{"compound": "a Si dangling bond (backed by two N and one O) with Al in place of the Si near the interface of Si4O5N2 on Si(001)", "system": "1.9 Å into the amorphous Si4O5N2 from interface 1", "method": "r²SCAN", "remark": "one site in one model; shallow levels aren't counted", "most stable charge state over the full Si bandgap [e]": 0.00}
{"compound": "interstitial O defect near the interface between SiO₂ and Si(001) under a 1.5% tensile biaxial strain", "system": "8.3 Å into the Si from interface 1, bonded to 2 Si at charge 0", "method": "HISS", "remark": "one site in one model; shallow levels aren't counted", "most stable charge state over the full Si bandgap [e]": 0.00}
{"compound": "interstitial oxygen near the interfaces of a HfO₂/SiO₂ bilayer dielectric on Si(001)", "system": "1.9 Å into the amorphous HfO2 from interface 2, the first interface of SiO2 with HfO2, bonded to 2 Hf + 1 O at charge 0, bonded to 3 Hf at charge -2", "method": "r²SCAN", "remark": "one site in one model; shallow levels aren't counted", "most stable charge state over the full Si bandgap [e]": -2}
{"compound": "oxygen vacancy with added nitrogen near the interface between Al₂O₃ and (001) silicon", "system": "0.2 Å deep in a-Al₂O₃ from interface 1 (top (001) surface of Si)", "method": "TASK", "remark": "one site in one model; shallow levels aren't counted", "most stable charge state over the full Si bandgap [e]": -1}
{"compound": "near-interface V_O–H complex for Hf₀.₅Zr₀.₅O₂/SiO₂ on Si(001)", "system": "0.1 Å into the amorphous SiO2 from interface 2, the first interface of SiO2 with Hf0.5Zr0.5O2", "method": "HSE06", "remark": "one site in one model; shallow levels aren't counted", "most stable charge state over the full Si bandgap [e]": 1}
{"compound": "an N vacancy near the interface of Si2N2O on Si(001)", "system": "0.4 Å into the amorphous Si2N2O from interface 1, at a site bonded to 3 Si", "method": "TASK", "remark": "one site in one model; shallow levels aren't counted", "most stable charge state over the full Si bandgap [e]": 1}
{"compound": "B on Si's site with added H near the interface of Si3N4 on Si(001)", "system": "9.3 Å into the Si from interface 1", "method": "r²SCAN", "remark": "one site in one model; shallow levels aren't counted", "most stable charge state over the full Si bandgap [e]": 0.00}
{"compound": "interstitial oxygen near the interfaces of a ZrO₂/SiO₂ bilayer dielectric on Si(001)", "system": "2.4 Å into the amorphous SiO2 from interface 3, the second interface of SiO2 with ZrO2, bonded to 2 Si at charge 0, bonded to 2 Si at charge -2", "method": "r²SCAN", "remark": "one site in one model; shallow levels aren't counted", "most stable charge state over the full Si bandgap [e]": -2}